Calculated properties

formula & case & functional & remark & electric quadrupole coupling constant C_Q of the O-17 nucleus [MHz] \\
\hline
low-density a-InGaZnO4 model with ρ = 4.75 g·cm⁻³ & O atom (bonded to 1 In, 1 Ga and 1 Zn; 3.89 Å from the defect) at an O vacancy holding two H (charge 0; as two H on metals; the missing O was bonded to 1 In and 3 Zn; nearest metals Zn at 1.9 Å, In at 2.0 Å, Zn at 2.1 Å, Zn at 2.9 Å and Zn at 3.1 Å) & LAK on r²SCAN geometries & such values missed their lab check; a learned potential made the glass & 3.87 \\